First-principles data

Formula	Space group	Functional	Result
NdRhGe2	Cmcm	r2SCAN	Nd 5d orbital occupancy per atom 2.1; Nd 5d-band center vs. EF (occupied states) -2.39 eV; Rh 4d orbital occupancy per atom 8.4; Rh 4d-band center vs. EF (occupied states) -2.88 eV; Ge 4s orbital occupancy per atom 1.4; Ge 4s-band center vs. EF (occupied states) -9.02 eV
Y2Fe5Ni3B2	P6mm	r2SCAN	B 2p orbital occupancy per atom 2.8; B 2p-band center vs. EF (occupied states) -3.90 eV
TaNbO4	I4_1md	r2SCAN	Ta 5d orbital occupancy per atom 2.6; centroid of the occupied Ta 5d PDOS (E_VBM = 0) -5.60 eV; Nb 4d orbital occupancy per atom 2.9; centroid of the occupied Nb 4d PDOS (E_VBM = 0) -4.33 eV; O 2p orbital occupancy per atom 4.9; centroid of the occupied O 2p PDOS (E_VBM = 0) -5.60 eV
Y2Ir3Zn	R-3m	r2SCAN	Y 4d orbital occupancy per atom 2.2; Y 4d-band center vs. EF (occupied states) -2.80 eV; Ir 5d orbital occupancy per atom 8.1; Ir 5d-band center vs. EF (occupied states) -2.69 eV; Zn 3d orbital occupancy per atom 9.9; Zn 3d-band center vs. EF (occupied states) -7.32 eV
CoAl2Cl8	C2/c	r²SCAN+U+rVV10	Co 3d orbital occupancy per atom 7.2; centroid of the occupied Co 3d PDOS (E_VBM = 0) -2.93 eV; Al 3p orbital occupancy per atom 1.5; Cl 3p orbital occupancy per atom 5.5; centroid of the occupied Cl 3p PDOS (E_VBM = 0) -1.76 eV
Sr2Ga3Ge4	Cmce	r2SCAN	Ga 4s orbital occupancy per atom 1.2; Ga 4s-band center vs. EF (occupied states) -6.42 eV; Ga 4p orbital occupancy per atom 2.1; Ga 4p-band center vs. EF (occupied states) -4.09 eV; Ge 4s orbital occupancy per atom 1.5; Ge 4s-band center vs. EF (occupied states) -7.97 eV
Rb3CmP2S8	P21	r²SCAN+rVV10	S 3p orbital occupancy per atom 4.7; centroid of the occupied S 3p PDOS (E_VBM = 0) -2.27 eV
VAs	P-6m2	r2SCAN	V 3d orbital occupancy per atom 4.1; V 3d-band center vs. EF (occupied states) -1.82 eV; As 4s orbital occupancy per atom 1.6; As 4s-band center vs. EF (occupied states) -11.58 eV; As 4p orbital occupancy per atom 3.6; As 4p-band center vs. EF (occupied states) -3.80 eV
Cs3Tl2Cl9	R-3c	r²SCAN+rVV10	Cs 5p orbital occupancy per atom 6.0; centroid of the occupied Cs 5p PDOS (E_VBM = 0) -5.72 eV; Tl 6s orbital occupancy per atom 1.0; centroid of the occupied Tl 6s PDOS (E_VBM = 0) -5.46 eV; Tl 6p orbital occupancy per atom 1.3; Cl 3p orbital occupancy per atom 5.5
MnSb2N4H8S4	C2/c	r²SCAN+rVV10	N 2p orbital occupancy per atom 3.8; centroid of the occupied N 2p PDOS (E_VBM = 0) -6.83 eV; H 1s orbital occupancy per atom 0.4; centroid of the occupied H 1s PDOS (E_VBM = 0) -8.03 eV; S 3p orbital occupancy per atom 4.7; centroid of the occupied S 3p PDOS (E_VBM = 0) -2.60 eV
CsAsP2O8	P-3	r2SCAN	P 3p orbital occupancy per atom 1.1; centroid of the occupied P 3p PDOS (E_VBM = 0) -5.26 eV; O 2p orbital occupancy per atom 5.0; centroid of the occupied O 2p PDOS (E_VBM = 0) -2.82 eV
Ba3Ga2Al4	P-6m2	r2SCAN	Ba 5p orbital occupancy per atom 6.0; Ba 5p-band center vs. EF (occupied states) -13.80 eV; Ga 4s orbital occupancy per atom 1.2; Ga 4s-band center vs. EF (occupied states) -6.23 eV; Ga 4p orbital occupancy per atom 2.6; Ga 4p-band center vs. EF (occupied states) -1.94 eV
Na3MgPu2S6	C2/m	r2SCAN	Pu 6d orbital occupancy per atom 2.3; Pu 5f orbital occupancy per atom 5.1; centroid of the occupied Pu 5f PDOS (E_VBM = 0) -1.43 eV; S 3p orbital occupancy per atom 4.8; centroid of the occupied S 3p PDOS (E_VBM = 0) -2.70 eV
Sr3Cu8Zn3	Immm	r2SCAN	Cu 3d orbital occupancy per atom 9.8; Cu 3d-band center vs. EF (occupied states) -3.12 eV; Zn 3d orbital occupancy per atom 10; Zn 3d-band center vs. EF (occupied states) -7.54 eV
SrZnSnF6	P312	r2SCAN	F 2p orbital occupancy per atom 5.7; centroid of the occupied F 2p PDOS (E_VBM = 0) -3.83 eV
LaNiSn	P-62m	r2SCAN	Sn 5s orbital occupancy per atom 1.3; Sn 5s-band center vs. EF (occupied states) -7.71 eV; Sn 5p orbital occupancy per atom 2.8; Sn 5p-band center vs. EF (occupied states) -2.76 eV
Y6Mg5In	Cmmm	r2SCAN	Y 4d orbital occupancy per atom 2.4; Y 4d-band center vs. EF (occupied states) -1.16 eV; In 5s orbital occupancy per atom 1.3; In 5s-band center vs. EF (occupied states) -5.67 eV; In 5p orbital occupancy per atom 2.9; In 5p-band center vs. EF (occupied states) -1.75 eV
NdOsSi3	I4mm	r2SCAN	Nd 5d orbital occupancy per atom 2.3; Nd 5d-band center vs. EF (occupied states) -3.01 eV; Os 5d orbital occupancy per atom 7.3; Os 5d-band center vs. EF (occupied states) -2.99 eV; Si 3p orbital occupancy per atom 2.6; Si 3p-band center vs. EF (occupied states) -3.81 eV
SrCu2Ga2	I4/mmm	r2SCAN	Cu 3d orbital occupancy per atom 9.7; Cu 3d-band center vs. EF (occupied states) -3.16 eV; Ga 4s orbital occupancy per atom 1.4; Ga 4s-band center vs. EF (occupied states) -6.10 eV; Ga 4p orbital occupancy per atom 2.5; Ga 4p-band center vs. EF (occupied states) -2.77 eV
ZnMnTeO6	P-31c	r²SCAN+U	Zn 3d orbital occupancy per atom 9.9; centroid of the occupied Zn 3d PDOS (E_VBM = 0) -4.11 eV; Mn 3d orbital occupancy per atom 4.8; centroid of the occupied Mn 3d PDOS (E_VBM = 0) -3.75 eV; Te 5s orbital occupancy per atom 0.7; centroid of the occupied Te 5s PDOS (E_VBM = 0) -9.49 eV
Sr2NAt	R-3m	r²SCAN+rVV10	N 2p orbital occupancy per atom 4.8; centroid of the occupied N 2p PDOS (E_VBM = 0) -0.35 eV; At 6p orbital occupancy per atom 5.7; centroid of the occupied At 6p PDOS (E_VBM = 0) -2.90 eV
Sr2Pt2ZnAl	Ibam	r2SCAN	Pt 5d orbital occupancy per atom 9.4; Pt 5d-band center vs. EF (occupied states) -3.34 eV; Zn 3d orbital occupancy per atom 10; Zn 3d-band center vs. EF (occupied states) -7.39 eV; Al 3p orbital occupancy per atom 2.3; Al 3p-band center vs. EF (occupied states) -3.72 eV
Ta2Ni9Au	P4/mmm	r2SCAN	Ta 5d orbital occupancy per atom 4.1; Ta 5d-band center vs. EF (occupied states) -3.71 eV; Ni 3d orbital occupancy per atom 8.8; Ni 3d-band center vs. EF (occupied states) -2.16 eV; Au 5d orbital occupancy per atom 9.7; Au 5d-band center vs. EF (occupied states) -5.05 eV
SrPd6Al12	R-3m	r2SCAN	Pd 4d orbital occupancy per atom 9.3; Pd 4d-band center vs. EF (occupied states) -4.49 eV; Al 3p orbital occupancy per atom 2.2; Al 3p-band center vs. EF (occupied states) -3.74 eV
GdPaRu2	P4/mmm	r2SCAN	Pa 5f orbital occupancy per atom 1.7; Pa 5f-band center vs. EF (occupied states) -1.91 eV; Ru 4d orbital occupancy per atom 7.3; Ru 4d-band center vs. EF (occupied states) -2.46 eV
InTiS2	C2/m	r2SCAN	In 5s orbital occupancy per atom 1.5; In 5s-band center vs. EF (occupied states) -4.27 eV; In 5p orbital occupancy per atom 1.3; Ti 3d orbital occupancy per atom 2.7; Ti 3d-band center vs. EF (occupied states) -3.50 eV; S 3p orbital occupancy per atom 4.6
CaRh2Al	P4/mmm	r2SCAN	Rh 4d orbital occupancy per atom 8.7; Rh 4d-band center vs. EF (occupied states) -2.10 eV; Al 3p orbital occupancy per atom 2.0; Al 3p-band center vs. EF (occupied states) -3.50 eV
Rb3Mg2CdF9	P-3m1	r2SCAN	Rb 4p orbital occupancy per atom 6.0; centroid of the occupied Rb 4p PDOS (E_VBM = 0) -6.74 eV; Cd 4d orbital occupancy per atom 9.9; centroid of the occupied Cd 4d PDOS (E_VBM = 0) -4.54 eV; F 2p orbital occupancy per atom 5.8; centroid of the occupied F 2p PDOS (E_VBM = 0) -1.16 eV
Hf3ZrAl8	P3m1	r2SCAN	Hf 5d orbital occupancy per atom 3.2; Hf 5d-band center vs. EF (occupied states) -1.94 eV; Zr 4d orbital occupancy per atom 3.2; Zr 4d-band center vs. EF (occupied states) -1.81 eV; Al 3p orbital occupancy per atom 2.3; Al 3p-band center vs. EF (occupied states) -3.94 eV
SrTb2S4	Pnma	r2SCAN	Tb 5d orbital occupancy per atom 1.8; S 3p orbital occupancy per atom 4.9; centroid of the occupied S 3p PDOS (E_VBM = 0) -1.80 eV
C6H2N2S2	P-1	r²SCAN+rVV10	C 2p orbital occupancy per atom 2.6; centroid of the occupied C 2p PDOS (E_VBM = 0) -5.63 eV; H 1s orbital occupancy per atom 0.6; centroid of the occupied H 1s PDOS (E_VBM = 0) -7.04 eV; N 2p orbital occupancy per atom 3.5; centroid of the occupied N 2p PDOS (E_VBM = 0) -3.78 eV
La2Rh3CuP4	P-4m2	r2SCAN	Cu 3d orbital occupancy per atom 9.7; Cu 3d-band center vs. EF (occupied states) -3.34 eV; P 3p orbital occupancy per atom 3.6; P 3p-band center vs. EF (occupied states) -4.23 eV